First-principles data

CoCl2* on CoSi2(111) (Si-terminated) with 10.8 H per nm² pre-adsorbed, lateral cell area: 1.12 nm² | RPBE//rev-vdW-DF2 (remark: the same calculation in rev-vdW-DF2 missed its lab check on clean surfaces) | E_ads (negative if bound): -2.24 eV | weakening of adsorption relative to the clean surface (positive if weaker): 0.13 eV
AlN (P6_3mc, No. 186), substitutional S on the N site at a mixed-type threading dislocation with b = a + c, 1/3⟨11-23⟩(1-100) slip system, dislocation line along [0001], lowest-energy core configuration found, 1 defect per 10.0 Å of dislocation length | r²SCAN (remark: this method missed its lab check in Si; the core shifts or is rebuilt, so it depends on the defects' spacing; may not be converged with the cell's size) | binding energy to the dislocation (positive = attractive) at a Fermi level 0.9 eV above the VBM: 2.19 eV | binding energy to the dislocation (positive = attractive) at a Fermi level 3.58 eV above the VBM: 4.54 eV
amorphous In-Ga-Zn oxide (In:Ga:Zn = 1:1:2), In atom (bonded to 6 O; 3.15 Å from the defect) at an O vacancy holding two H (charge 0; as two H on metals; the missing O was bonded to 1 Ga and 2 Zn; nearest metals Ga at 1.9 Å, Zn at 1.9 Å, Zn at 2.1 Å, Zn at 3.1 Å and Ga at 3.3 Å) | LAK on r2SCAN geometries (remark: such values missed their lab check, which had only other elements; a learned potential made the glass; the sign means little, as η is near 1) | ¹¹⁵In NQCC (C_Q): 134 MHz
Ag at the Σ13 (510)[001] symmetric tilt grain boundary in bcc Mo, substituting for Mo, 3.95 solute atoms per nm² | r2SCAN + Landauer transport (remark: this method missed its lab check on pure metals' clean boundaries; may not be converged) | segregation-induced change in GB specific resistance: 0.454 fΩ m² | ASR (area-specific resistance): 1.04 fΩ m² | R̄: 56.3 % | conductance per area from the Landauer formula: 0.5401 ×10¹⁵ S/m²
a 3-atom Pt cluster on bare InP(110), lowest form found, including any reaction with the surface | r2SCAN+rVV10 (remark: this method missed its lab check; an atom lies within the surface; may include a change of the surface itself; it reacts with the surface, and a lower structure may well be missing) | energy per atom to break the cluster up completely into isolated adatoms on the surface: 0.56 eV
polar Pca2_1 Hf0.5Zr0.5O2(001) slab between the Ti faces of two TiN(111) electrodes shorted together, 8 cation planes thick, ordered alloy, rock-salt TiN strained to fit the film, abrupt single-domain model, polarization counted from cubic fluorite, polarized from bottom to top, with one O vacancy between cation planes 2 and 3 from the bottom, on a site that is threefold in the bulk, one per 79 Å², neutral cell, planes counted from the interface that the polarization points away from | r2SCAN+rVV10 (remark: not checked against measurements; the film became distorted at an interface) | defect-induced Δ(E_band − EF) in cation plane 7: 0.00 eV | defect-induced Δ(E_band − EF) in cation plane 8: 0.00 eV
Si(111)–SiO2 interface, Si atom (bonded to 4 Si at 2.38 to 2.48 Å; 1.4 Å from the defect's centre; 0.4 Å into the Si from the interface) at an O vacancy (charge 0; 1.0 Å into the amorphous SiO2 from the interface) in a stack | PBEsol ΔSCF on HSE06 geometries (remark: atoms' shifts narrowly missed their lab check; one small model of the interface; the frozen core made Si's shifts 12% too large in test molecules) | Si 2p binding energy minus its mean over interior atoms of the silicon without the defect: 0.28 eV | initial-state component of the Si 2p binding-energy shift, referenced to the average peak position inside the pristine silicon: 0.19 eV | Si 2p BE shift due to core-hole screening, relative to the mean line inside the Si in the absence of the defect: 0.09 eV
alpha-Ga2O3 (R-3c), As on O's site, charge +5, As relaxed off the site, like an interstitial beside a vacancy, no free-carrier scattering, 1e20 defects/cm³ | r2SCAN + T-matrix and Boltzmann transport (remark: this method missed its lab check on dopants that give free carriers; the defect's scattering is probably a little low; rough, as a distortion around the defect is nearly unstable) | mean inverse phonon lifetime at 1.5 THz from defect-induced force-constant changes alone: 76 ns⁻¹ | mean inverse phonon lifetime at 2 THz from defect-induced force-constant changes alone: 230 ns⁻¹ | mean inverse phonon lifetime at 3 THz from defect-induced force-constant changes alone: 350 ns⁻¹ | mean inverse phonon lifetime at 4 THz from defect-induced force-constant changes alone: 250 ns⁻¹ | mean inverse phonon lifetime at 6 THz from defect-induced force-constant changes alone: 260 ns⁻¹ | mean inverse phonon lifetime at 8 THz from defect-induced force-constant changes alone: 270 ns⁻¹
TiTaN2 (I4_1/amd, No. 141), oxygen trapped by the nitrogen vacancy, O, neighbours 3×Ta, 3×Ti, 2×N, cost of the vacancy included, O sourced from O2 gas, extracted N returned to the pure element | PBEsol on rescaled r2SCAN geometries (remark: not checked against measurements; the real crystal is probably full of vacancies, unlike this ideal one) | E_sol (no ZPE): -1.12 eV | solution energy including r2SCAN zero-point energy: -1.11 eV
TaN (P-6m2, No. 187), Mn impurity, element-rich limits at μi = μi(pure element) or where a vacancy formation energy reaches zero, other compounds neglected | PBEsol on r2SCAN geometries (remark: the same calculation in r2SCAN missed its lab check) | activation energy for N-vacancy-mediated diffusion at equilibrium under Ta-rich conditions, referenced to the most stable site: 8.28 eV | activation energy for N-vacancy-mediated diffusion at equilibrium under N-rich conditions, referenced to the most stable site: 16.28 eV
chlorine interstitial near the heterointerface of an amorphous Al2O3 film on amorphous InGaZnO4, in InGaZnO4 (amorphous), d = 0.9 Å from interface 1, bonded neighbours 1 Ga + 1 Zn and 1 Ga + 1 Zn in charge states +1 and -1, respectively | HSE06 (remark: one site in one model; includes a wider rearrangement of the stack; involves a charge at which the stack's own anions bond to each other; the defect moves or rebonds away from this site; not converged with the cell's size; this method missed its lab check; includes rebonding) | ΔQ (+1/-1): 22.2 amu^½ Å
copper (111) (clean starting surface, added hydrogen coverage 13.7 nm⁻²), recoil ejection of H from the surface, 0.66 nm² slab at 0 K, outermost H with 3 bonds to substrate Cu, launched at 2.76 eV along the outward normal, single run | r2SCAN molecular dynamics | peak restoring force on H: 2.05 eV/Å | vertical rise Δz of H at maximum force: 0.89 Å | polar ejection angle θ as the H clears the surface: 3 ° | in-plane kinetic energy of H on leaving the surface: 0.00 eV | slab kinetic energy as the H atom clears the surface: 0.01 eV | largest displacement of any substrate atom when the hydrogen atom breaks free of the surface: 0.03 Å